{"compound": "CoVHf", "space_group": "Imma", "method": "r²SCAN", "ħω_p [eV]": 3.47, "√⟨v_F²⟩ [×10⁵ m/s]": 3.12, "ρλ [×10⁻¹⁶ Ω m²]": 13.7, "smallest principal plasma frequency [eV]": 3.20, "largest intraband plasma frequency [eV]": 3.74, "ρ0λ along the best axis [×10⁻¹⁶ Ω m²]": 11.3}
{"compound": "Ga₃CuPr", "space_group": "I4mm", "method": "r²SCAN", "⟨V_Bader⟩(Pr) [Å^3]": 21.1, "⟨V_Bader⟩(Cu) [Å^3]": 16.4, "⟨V_Bader⟩(Ga) [Å^3]": 18.5}
{"compound": "BaN", "space_group": "C2/m", "method": "r2SCAN+rVV10", "interband contribution to ε2 at 0.5 eV": 25, "interband contribution to ε2 at 0.75 eV": 11, "interband contribution to ε2 at 1 eV": 6.9, "interband contribution to ε2 at 1.25 eV": 4.3, "interband contribution to ε2 at 1.5 eV": 3.2, "interband contribution to ε2 at 2 eV": 3.1}
{"compound": "IrIBr6", "space_group": "C2/m", "method": "r2SCAN+rVV10", "interband contribution to ε2 at 3 eV": 4.1, "interband contribution to ε2 at 5 eV": 2.5}
{"compound": "In₆IrCa", "space_group": "P4/mmm", "method": "r²SCAN", "interband contribution to ε2 at 3 eV": 14, "interband contribution to ε2 at 5 eV": 5.5}
{"compound": "Fe₂Li₂SiO₆", "space_group": "C222", "method": "r2SCAN+U", "net magnetization [μB/atom]": 0.00}
{"compound": "Cu₃Ni", "space_group": "Pmmm", "method": "r²SCAN", "elastic stiffness C44 [GPa]": 108, "elastic stiffness C55 [GPa]": 37.8, "elastic stiffness C66 [GPa]": 108}
{"compound": "Rh₄FeHf₅", "space_group": "P4/mmm", "method": "r²SCAN", "net magnetization [μB/atom]": 0.00}
{"compound": "Ni₁₀HfY", "space_group": "Pmmm", "method": "r²SCAN", "⟨V_Bader⟩(Y) [Å^3]": 14.0, "⟨V_Bader⟩(Hf) [Å^3]": 13.6, "⟨V_Bader⟩(Ni) [Å^3]": 12.6}
{"compound": "CoMgF₅", "space_group": "Immm", "method": "r2SCAN+U", "net magnetization [μB/atom]": 0.00}
{"compound": "V₄MnNiO₁₂", "space_group": "C2", "method": "r2SCAN+U shifted to the HSE06 gap", "index of refraction at 589 nm for light polarized 4° from the c-axis": 2.15, "b-axis refractive index at 589 nm": 2.35, "n (λ = 589 nm, E nearly ⊥ bc)": 2.37}
{"compound": "RuMnCr₂N", "space_group": "Amm2", "method": "r²SCAN", "nearest-neighbour bond length d(Cr–N) [Å]": 1.94, "nearest-neighbour bond length d(Mn–N) [Å]": 1.96, "nearest-neighbour bond length d(Cr–Ru) [Å]": 2.65}